First-principles data

According to DFT-r2SCAN, gold impurity atoms dissolved in tantalum nitride TaN in P-62m (rich limits from the elemental reference phases or the onset of spontaneous vacancy formation, neglecting secondary compound phases) (remark: this method missed its lab check; may not be converged with the cell's size; this route is in doubt) has an activation energy for Ta-vacancy-mediated diffusion at equilibrium under Ta-rich conditions, referenced to the most stable site of 6.63 eV and an activation energy for Ta-vacancy-mediated diffusion at equilibrium under N-rich conditions, referenced to the most stable site of 3.93 eV.